Calculated properties

[r2SCAN+rVV10 on r2SCAN geometries] silicon nitride (P6₃/m), decohesion at a (101̄0) layer of interstitial hydrogen atoms, β-Si₃N₄ structure, H areal density 9.06 nm⁻² (2 per primitive 2D cell), charge-neutral cell, cleaved at an interlayer spacing of 1.24 Å, both surfaces Si-terminated (remark: not checked against measurements; the guest affects this cut only indirectly): rigid ΔW_sep per H atom (doped minus pure crystal) = 0.02 eV, ideal cleavage strength (rigid separation, estimated at the opening where the r2SCAN stress peaks) = 57.5 GPa, relative change in maximum cleavage stress with respect to the pristine crystal, estimated at the separation where the r²SCAN traction peaks = 0.1 %